Simulation summary

gaseous NiCl2⁺, cation of: nickel dichloride by ωB97M-V//ωB97X-D3(BJ) (remark: a ground state's spin is unsure; spin-contaminated) => multiplicity of the most stable spin state 2
gaseous CrO⁺, cation of: chromium monoxide by ωB97M-V//ωB97X-D3(BJ) => multiplicity of the most stable spin state 4
gaseous ZrCl2(OtBu)⁻, anion of: (tert-butoxo)dichlorozirconium by ωB97M-V//ωB97X-D3(BJ) => multiplicity of the most stable spin state 1
gaseous Ru(cod)(CO), name: carbonyl(1,5-cyclooctadiene)ruthenium by ωB97M-V//ωB97X-D3(BJ) => multiplicity of the most stable spin state 1